Calculated properties

Calculations on LaBC8 (space group C2/m) with GGA-PBE yield an E_f of -0.10 eV atom⁻¹.
Calculations on Cs2CdPdF6 (space group #139) with r²SCAN yield an E_f of -2.39 eV atom⁻¹.
Calculations on TiCrBe2 (space group P4/mmm) with r²SCAN yield an E_f of 0.01 eV atom⁻¹.
With r2SCAN+rVV10, we obtain for Tl2Cd3Te4 (space group P-4m2) an E_f of -0.42 eV atom⁻¹.
With r²SCAN, we obtain for Rb3Cu4O8 (space group P-1) an E_f of -0.98 eV atom⁻¹.
Calculations on CaO2 (calcium dioxide) (space group #15) with r²SCAN yield an E_f of -2.16 eV atom⁻¹. Experiment gives CaO2 (I4/mmm) a formation enthalpy of -661 kJ/mol (298 K).
With r²SCAN, we obtain for Rb2SnO2 (space group #19) an E_f of -1.44 eV atom⁻¹.
With r²SCAN, we obtain for CaCO3 (calcium carbonate) (space group #11) an E_f of -2.42 eV atom⁻¹. In experiments on CaCO3 (R-3c), the formation enthalpy is -1207.6 kJ/mol (298 K).